yttrium scandium oxide (YSc3O6) (space group No. 146); DFT (PBE); unit cell dimension a: 5.473 Å; cell length c: 14.48 Å; crystal density: 4.242 g/cm³; avg. NN distance rNN: 2.091 Å; smallest first-neighbour distance of oxygen: 2.063 Å; distance from O to its farthest first-shell neighbor: 2.378 Å
LaAs (lanthanum arsenide) (space group No. 225), on the lattice of LaSb; PBE+D4; shear modulus (VRH average): 30.90 GPa; polycrystalline Young's modulus (Hill): 70.91 GPa; single-crystal elastic constant C11: 74.92 GPa; single-crystal elastic constant C12: 12.80 GPa; single-crystal elastic constant C44: 30.80 GPa
tantalum vanadium oxide (TaVO5) (space group No. 6); HSE06+D3(BJ); calculated Eg: 2.0 eV
D03 Fe3Ga (space group No. 225); DFT (PBEsol); electronic density of states near the Fermi level (within about 0.2 eV): 0.811 states/eV per atom; mean Fermi speed: 2.583 10⁵ m/s; spin polarization ratio near the Fermi energy: -41.53 %; maximum spin magnetic moment on a single atom: 2.365 μ_B; direction-averaged Drude plasma frequency: 4.131 eV; mean ρ0 × λ over crystal directions: 11.36 10⁻¹⁶ Ω m² [measured: ordered moment 1.5 μB (for Fe, 298 K, site A)]